(20$\bar{5}$) monoclinic NaCu$_3$Sb$_2$ surface [C2/m] by DFT (r2SCAN) => surface energy per unit area 0.5 J m-2
(001) tetragonal Nb$_2$Te surface [P4/nmm] by vdW-DF3-opt2 => surface energy per unit area 0.3 J m-2
(201) tetragonal La$_2$IrPd$_3$Ge$_4$ surface [P4mm] by DFT (r2SCAN) => surface energy per unit area 1.2 J m-2
(0001) rhombohedral Sb$_4$S$_3$ surface [R$\bar{3}$m] by rev-vdW-DF2 => surface energy per unit area 0.2 J m-2
(11$\bar{2}$0) trigonal NiCuBi$_2$ surface [P$\bar{3}$m1], spin-unpolarized by DFT (r2SCAN) => surface energy per unit area 0.8 J m-2
Ga2AlAsTe3 [Cm], (001) surface by DFT (r2SCAN) => surface energy per unit area 0.4 J m-2
(001) orthorhombic RbB$_3$O$_5$ surface [P2$_1$2$_1$2$_1$] by DFT (r2SCAN) (remark: perhaps lowered by a distortion) => surface energy per unit area 0.5 J m-2
(310) tetragonal Th$_2$Al surface [I4/mcm] by r²SCAN+rVV10 => surface energy per unit area 1.6 J m-2
(201) orthorhombic CaRhBi surface [Pnma] by DFT-PBEsol => surface energy per unit area 0.9 J m-2
(102) tetragonal Pd$_2$AgAl surface [P4/mmm] by DFT (r2SCAN) => surface energy per unit area 1.4 J m-2
(02$\bar{2}$1) rhombohedral Zr$_2$NiAl$_3$ surface [R$\bar{3}$m] by r²SCAN+rVV10 => surface energy per unit area 2.1 J m-2
(011) orthorhombic Sm$_2$Ta$_3$O$_8$S$_2$ surface [Pnnm] by DFT (r2SCAN) => surface energy per unit area 1.0 J m-2